Simulation summary

| Crystal | Case | Method | Remark | ²H C_Q [MHz] | Quadrupole asymmetry parameter η |
|---|---|---|---|---|---|
| amorphous InGaZnO₄ (a-InGaZnO₄) | H atom (neighbours Ga at 1.61 Å (which has 4 O), In at 1.98 Å (5 O); nearest O at 2.45 and 2.50 Å) at an O vacancy holding one H (charge -1; as H on metal; the missing O was bonded to 2 In, 1 Ga and 1 Zn; nearest metals In at 2.1 Å, Ga at 2.1 Å, Zn at 2.2 Å, In at 2.3 Å and Zn at 3.3 Å) | r2SCAN | such values missed their lab check, which had only other elements; a learned potential made the glass; it may ionize in a larger cell; metals trap two of the electrons, and in HSE06 such forms are almost never as stable as charge +1 | 0.062 | 0.52 |